DFT results

PBEsol (partly with r²SCAN force constants) + T-matrix and Boltzmann transport run on β-Si₃N₄ (space group P6₃/m, #176), Au in an interstitial position, +1 charge state, excluding phonon scattering by free carriers, isotropic average (remark: the same calculation in r2SCAN missed its lab check on dopants that give free carriers; the defect's scattering is probably a little low; this method makes the pure crystal's conductivity far too high; a defect's relative effect may be much too large) finished: defect density required to reduce the lattice thermal conductivity by 10% at room temperature = 6.5e+18 cm⁻³, defect density required to reduce the lattice thermal conductivity by 50% at room temperature = 1.7e+20 cm⁻³